With PET-OMAD-S (machine-learned potential), we obtain for the (11-20) surface of NaAlSSe (R3m) (9.0 Å film) a specific surface energy of 0.51 J m⁻².